First-principles data

ordered Na0.25Li1.75O (#215) / PBEsol / calculated electronic band gap: 4.34 eV
Pt1 Sc1 Zn1 (#63) / r²SCAN+rVV10 / calculated electronic band gap: 0.00 eV
YZrNO2 (Pmma) / PBEsol / calculated electronic band gap: 0.87 eV
C3 Ge2 Pb5 (#160) / TPSS / calculated electronic band gap: 0.00 eV
Bi1 K1 O6 Zr2 (#38) / B3LYP / calculated electronic band gap: 5.20 eV
O6 Sn1 Ti2 (#21) / HSE06 / calculated electronic band gap: 5.06 eV
Zr2TaCo2Si3 (Cmc21), -1.6% biaxial strain in the (001) plane / PBE / calculated electronic band gap: 0.00 eV
ordered Na0.5Li0.5S (#156) / r2SCAN / calculated electronic band gap: 1.52 eV